At the optB88-vdW//rev-vdW-DF2 level, the reaction MoO2(acac)2* → MoO2(CH3C(O)CC(CH3)O)(acac)* + H* on Mo(110) precovered with 14.3 Zn per nm² (1.75 nm² cell, acac: acetylacetonate) (remark: the same calculation in rev-vdW-DF2 missed its lab check on clean surfaces' barriers) shows an activation barrier relative to the adsorbed reactant of 2.12 eV and a transition-state energy referenced to the vapor-phase reactant of 0.17 eV.